Simulation summary

- glassy S56Ge44: r²SCAN+rVV10 (remark: a learned potential made the glass) average Ge Born effective charge Z* 2.28 e, average S Born effective charge Z* -1.79 e